Calculated properties

At the DD-PBE0 on HSE06 geometries level, Siᵢ in diamond cubic silicon in Fd3̄m, #227 (charge +1, spin 1/2, about C3v symmetry, nucleus: Si with 6 Si at 2.41 to 2.53 Å, part of the defect and with the most spin) (remark: this charge is never the stable one; the isotropic part lacks core polarization) shows an isotropic ²⁹Si hyperfine coupling a of -65.7 MHz and an axial ²⁹Si hyperfine coupling b (A∥ = a + 2b) of -25.7 MHz.
At the PBEsol ΔSCF on r²SCAN+rVV10 geometries level, an N atom (bonded to 2 C and Hf; one of 2 alike) of intact adsorbed Hf(NMe2)4 on clean monoclinic HfO₂(1̄11) slab (coverage 0.76 per nm²) (remark: its lab check passed, but had no case like this) shows a core-level N 1s binding energy (from the vacuum level of the adsorbate-free surface, calibrated to one measured line) of 402.58 eV.
According to rev-vdW-DF2, CsCl-type RuSi(110) slab with Ru/Si termination and a CH₃C adsorbate layer (0.97 nm² cell) has a work function (1.0 per nm²) of 4.85 eV, a mean Bader charge per adsorbate (1.0 per nm²) of -0.95 e, a work function (2.1 per nm²) of 4.59 eV, a mean Bader charge per adsorbate (2.1 per nm²) of -0.96 e, a work function (3.1 per nm²) of 4.40 eV and a mean Bader charge per adsorbate (3.1 per nm²) of -0.99 e.
According to r2SCAN meta-GGA, a neutral N vacancy in TaN in P-6m2 (removed N referred to the pure element) (remark: not checked against measurements) has a formation energy of 5.13 eV.
At the r²SCAN + dilute-defect thermodynamics level, off-center substitutional Hf at the Si site in HfSi₂ (hafnium disilicide) in Cmcm, #63 (the 4c Si site whose nearest neighbor is Si at 2.39 Å) (remark: not checked against measurements) shows an effective formation energy at low temperature (stoichiometric crystal) of 3.48 eV.
At the r²SCAN-D4//ωB97X-D3(BJ) level, the gas-phase ion-pair formation e⁻ + V(OiPr)3 → V(OiPr)2⁻ + OiPr⁺ (rearranged) + e⁻ (remark: not checked against measurements) shows a thermochemical threshold energy at 0 K of 9.09 eV.
According to ωB97M-V//ωB97X-D3(BJ), an intermediate of the gas-phase ligand exchange MoCl4 + Al(N(CH3)2)3 → Mo(N(CH3)2)Cl3 + Al(N(CH3)2)2Cl (triplet, with both the old and the new bonds) (remark: not checked against measurements) has an enthalpy at 298 K relative to the separated reactants of -209.7 kJ/mol.
According to DD-r²SCAN, Vac_Zn-Hᵢ in wurtzite zinc oxide in P6₃mc, #186 (in its lowest form at each charge) (remark: not checked against measurements) has a lowest principal value of the elastic dipole (positive if it expands the crystal) (charge 0) of 0.6 eV, a middle principal value of the elastic dipole (positive if it expands the crystal) (charge 0) of 1.8 eV and a highest principal value of the elastic dipole (positive if it expands the crystal) (charge 0) of 2.6 eV.
According to BEEF-vdW on rescaled rev-vdW-DF2 geometries, Br substituting for one Mo atom at a depth of 1.5 Å in Si-terminated Mo₃Si(110) (Br relaxes off the site) (remark: the same calculation in rev-vdW-DF2 missed its lab check on pure metals; metastable, as the impurity lies lower away from the site) has a substitution energy (Br taken from gaseous HBr minus ½ H2, Mo returned to solid Mo) of 2.09 eV and a segregation energy (from the like site 4.1 Å deep, negative if this site is favored) of -2.86 eV.
At the PBE0-D3(BJ)//ωB97X-D3(BJ) level, gaseous NiCpF⁺ (doublet, cation of: (cyclopentadienyl)fluoronickel) shows an electronic energy of the quartet relative to the doublet of 0.49 eV.
According to optB88-vdW//r²SCAN+rVV10, the reaction [C6H6N]* + MoO2Cl2 → Cl* + [C6H6N]MoO2Cl at a full inhibitor layer of aniline (bound by aniline + OH* → C6H6N* + H2O; 4.3 per nm²) on amorphous InGaZnO₄ with 6.9 OH/nm² (1.16 nm² cell) (remark: not checked against measurements; one patch of a glass that a learned potential made; the slab has a lower form) has a reaction energy (from the separated reactants to the adsorbed products) of -1.03 eV and a reaction energy (from the separated reactants to the separated products) of 0.01 eV.
At the r2SCAN meta-GGA level, Cu_Ta in Ta (tantalum) in Im3̄m, #229 shows a relaxation volume (216-site supercell) of -5.7 Å³, a distance from the defect atom to the nearest Ta atom of 2.84 Å and a Bader charge of the Cu defect atom of -0.78 e.
At the scalar-relativistic Hartree-Fock level, the chromium–technetium neutral-atom pair in isolation (lowest electronic state found, relative to the separate atoms) (remark: not checked against measurements) shows an interaction energy (0.25 Å apart) of 10548.2 eV, an interaction energy (0.3 Å apart) of 6938.2 eV, an interaction energy (0.35 Å apart) of 4632.0 eV, an interaction energy (0.4 Å apart) of 3231.3 eV, an interaction energy (0.45 Å apart) of 2320.6 eV and an interaction energy (0.5 Å apart) of 1700.4 eV.
At the r²SCAN+rVV10 level, an unsupported 5-cation-layer ZrO₂ (101) slab cleaved from the tetragonal P42/nmc phase (indexed on a 3.6 × 3.6 × 5.2 Å cell, with 3 NH3 taken up on each face per 45 Å² cell) (remark: not checked against measurements; it may have no barrier to the lower form; only metastable) shows a mean bond length of NH2 bound to 1 cation (at the surface) of 2.19 Å, a mean Bader charge of NH2 bound to 1 cation (at the surface) of -0.65 e, a mean bond length of NH3 bound to 1 cation (at the surface) of 2.44 Å, a mean Bader charge of NH3 bound to 1 cation (at the surface) of 0.04 e, a mean bond length of O bound to 2 cations (at the surface) of 2.02 Å and a mean Bader charge of O bound to 2 cations (at the surface) of -1.30 e.
At the PBE0-D3(BJ) level, the gas-phase reaction PH2(OtBu) → PH + tBuOH shows a magnitude of the transition state's imaginary frequency of 1497 cm-1, a P-H distance in the transition state (breaking bond) of 1.615 Å, a P-O distance in the transition state (breaking bond) of 1.901 Å and a O-H distance in the transition state (forming bond) of 1.187 Å.
At the r2SCAN meta-GGA level, In on Zn's site in Zn2SnO4 in P4122 (on the 4a site with 6 O neighbours at a mean 2.13 Å) shows a Bader charge of the In atom (defect charge +1) of 1.94 e.
According to HSE06 hybrid DFT, H_i near the m-HfO₂(001)/a-SiO₂ interface (0.5 Å into the amorphous SiO2 from interface 2, bonded to 1 O at charge +1, bonded to 2 Hf at charge -1) (remark: one site in one model; a metastable level; the H stays a proton, with its electrons on the stack's own atoms; this method missed its lab check; includes rebonding) has a vertical level above valence band of monoclinic HfO2 (charge -1 to 0) of 0.52 eV, a relaxation energy after the vertical transition (charge -1 to 0) of 2.81 eV and a mass-weighted displacement ΔQ between the charge states (0/-1) of 7.7 amu^½ Å.
According to PBE0-D3(BJ)/SMD//B3LYP-D4 with 12 explicit outer waters, the reaction [Hg(H₂O)₆]²⁺ + C₂O₄²⁻ ⇌ [Hg(C₂O₄)(H₂O)₃] + 3 H₂O in aqueous solution (ligand, in any protonation state: oxalate) (remark: the same calculation in ωB97M-V/SMD missed its lab check; the method's mean absolute error on like measurements is 2.2 log units) has a log10 of the binding constant at 25 °C of 7.4.
According to LAK + Landauer transport, the bcc Mo(110) / 2 atomic planes of hcp Ru(0001) / bcc Mo(110) junction (listed from the bottom up, matched at 14:15:14 surface cells, strained by up to 1.8%, each crystal's close-packed rows turned from the last one's by 11° then 11°) (remark: the same calculation in r2SCAN missed its lab check on sharp joins of pure metals; an idealized interface; a layer is distorted or partly rebuilt) has a specific resistance of 1.19 fΩ m², a mean electron reflection probability of 57.3 % and a Landauer conductance per area of 0.4827 ×10¹⁵ S/m².
According to HSE06 hybrid DFT, wurtzite-structure ZnS with 8.33% of its cation sites occupied by Mg (stress-free, one quasi-random Zn44Mg4S48 cell) (remark: not checked against measurements) has a lattice constant a of 3.850 Å and a lattice constant c of 6.296 Å.
At the rev-vdW-DF2//r²SCAN+rVV10 level, aniline adsorbed on Si0.5Ge0.5(100)-(2×1), with one H on each dimer atom (coverage 0.82 per nm², intact) (remark: not checked against measurements; one random arrangement of the alloy) shows an adsorption energy (negative if bound) of -0.39 eV.
According to scalar-relativistic r²SCAN, an isolated pair of neutral Pd and La atoms (lowest electronic state found, spin-unrestricted) has an expectation value of S² (0.35 Å apart) of 0.76, an expectation value of S² (0.4 Å apart) of 0.76, an expectation value of S² (0.45 Å apart) of 3.75, an expectation value of S² (0.5 Å apart) of 3.76, an expectation value of S² (0.6 Å apart) of 8.76 and an expectation value of S² (0.7 Å apart) of 3.76.
According to HSE06 ΔSCF, an O atom (bonded to 1 Si at 1.58 Å and 1 In at 1.98 Å with an angle of 153°; 2.7 Å from the defect's centre; 1.2 Å into the amorphous SiO2 from the interface) at an O vacancy (charge 0; 1.3 Å into the amorphous InGaZnO4 from the interface) in a stack of non-crystalline SiO₂ layer over a non-crystalline InGaZnO₄ underlayer (remark: atoms' shifts narrowly missed their lab check; one small model of the interface; includes a wider rearrangement of the stack) has a core-level O 1s binding-energy shift (relative to the same atom without the defect) of 0.32 eV.
At the optB88-vdW//rev-vdW-DF2 level, the surface reaction CCHCHCHC_ads → CHCHCHC_ads + C_ads at the Al/Sc-terminated (111) surface of Al₃Sc (remark: not checked against measurements; an adsorbed atom has sunk below the surface) shows a reaction energy (each species adsorbed separately) of -0.42 eV.
According to harmonic transition-state theory on RPBE//rev-vdW-DF2, CH₂C(C)CH₂* → CH₂CC* + CH₂* on Al-terminated Al₃Ta(110) has a log10 of the forward rate constant in s⁻¹ (200 °C) of -1.5, a log10 of the forward rate constant in s⁻¹ (300 °C) of 1.1, a log10 of the forward rate constant in s⁻¹ (400 °C) of 2.9 and a log10 of the backward rate constant in s⁻¹ (300 °C, per site at unit coverages) of 3.8.
According to r2SCAN meta-GGA, an In atom (bonded to 6 O; 3.25 Å from the defect) at interstitial H (charge +1; as a hydroxyl; nearest metals In at 2.6 Å, In at 2.6 Å, In at 2.9 Å, In at 3.0 Å and In at 3.2 Å) in In₂O₃ in the amorphous phase (remark: such values missed their lab check, which had only other elements; a learned potential made the glass) has a quadrupole coupling C_Q of ¹¹⁵In of 258 MHz and a field-gradient asymmetry η of 0.83.
At the HSE06 (partly with r²SCAN force constants) + T-matrix and Boltzmann transport level, Bi_P in ZB indium phosphide (neutral, 1e20 defects/cm³) (remark: the same calculation in r2SCAN missed its lab check) shows a lattice thermal conductivity at 300 K (free paths limited by boundaries to 20 nm) of 3.86 W/(m K), a lattice thermal conductivity at 300 K (free paths limited by boundaries to 100 nm) of 8.26 W/(m K) and a lattice thermal conductivity at 300 K (free paths limited by boundaries to 1000 nm) of 14.9 W/(m K).
According to r²SCAN + SOC, Ca₃Ni₄Ga₄ in I4̄3m, #217 (r2SCAN structure) has a ballistic conductance per area (across the (001) plane) of 0.300 ×10¹⁵ S/m², a ballistic conductance per area (across the (110) plane) of 0.322 ×10¹⁵ S/m² and a ballistic conductance per area (across the (111) plane) of 0.336 ×10¹⁵ S/m².
At the DFT (PBEsol) level, a single Pd adatom on the Pd(100) surface shows a distance to the nearest Pd atom (at the easiest hop's saddle) of 2.48 Å, a height above the clean surface's outermost atom (at the easiest hop's saddle) of 1.90 Å, a Bader charge (at the easiest hop's saddle) of 0.02 e and a magnitude of its Hirshfeld spin moment (at the easiest hop's saddle) of 0.00 μB.
At the ωB97X-D3(BJ) level, gaseous Sb(SiH3) (name: (silyl)antimony) shows a Sb-Si distance of 2.530 Å.
According to ωB97M-V//ωB97X-D3(BJ), the gas-phase dissociation GaCl(OH)⁺ → Ga(OH)⁺ + Cl (remark: not checked against measurements) has a dissociation energy at 0 K of 3.75 eV.
At the harmonic transition-state theory on rev-vdW-DF2 level, the reaction RuO(cymene)* → Ru(cymene)* + O* on Ru(0001) (cymene: p-cymene) (remark: this method missed its lab check on barriers) shows a log10 of the forward rate constant in s⁻¹ (200 °C) of 11.5, a log10 of the forward rate constant in s⁻¹ (300 °C) of 11.8, a log10 of the forward rate constant in s⁻¹ (400 °C) of 12.0 and a log10 of the backward rate constant in s⁻¹ (300 °C, per site at unit coverages) of 6.6.